Simulation summary

1. Cu adatom on Zn(2 ML)/Cu(111), pseudomorphic: r2SCAN+rVV10 (remark: the adatom is metastable, as it's lower once it enters or rearranges the surface; the added element's arrangement is assumed) minimum adatom–Zn distance in the ground-state adsorption geometry 2.32 Å, vertical adatom height in the most favourable adsorption site, referenced to the clean surface's outermost atom 1.56 Å, atoms-in-molecules (AIM) charge at the lowest-energy site -0.02 e, abs(μ_spin) on the adatom (Hirshfeld, lowest site) 0.00 Bohr magnetons